First-principles data

Formula & Symmetry & Theory & Result \\
\hline
ZrSn$_{3}$Te$_{8}$ & P2/m, #10 & rVV10 & mean distance from Te to its 3 nearest neighbours 3.070 Å \\
Sn4TeS5 & Cm & rVV10 & mean distance from Te to its 3 nearest neighbours 2.945 Å; mean distance from S to its 3 nearest neighbours 2.734 Å \\
In$_{2}$Ga$_{4}$TeS$_{3}$Se$_{2}$ & Cm, #8 & r2SCAN+D3(BJ) & mean distance from Te to its 3 nearest neighbours 2.705 Å; mean distance from S to its 3 nearest neighbours 2.417 Å \\
Ga2Al2S2Te3Se & P1 & r2SCAN meta-GGA & mean distance from Te to its 3 nearest neighbours 2.652 Å \\
Al$_{4}$TeS$_{3}$ & Cm, #8 & r2SCAN+D3(BJ) & mean distance from Te to its 3 nearest neighbours 2.608 Å; mean distance from S to its 3 nearest neighbours 2.336 Å \\
Sn2Ge4Se2Te3S & Cm & DFT (PBEsol) & mean distance from Te to its 3 nearest neighbours 2.843 Å; mean distance from S to its 3 nearest neighbours 2.585 Å \\
HfSnTe3S & P-1 & r2SCAN+D3(BJ) & mean distance from Te to its 3 nearest neighbours 2.915 Å \\
KCd$_{2}$InTe$_{2}$Se$_{2}$ & Fmm2, #42 & r2SCAN meta-GGA & mean distance from Te to its 3 nearest neighbours 2.858 Å \\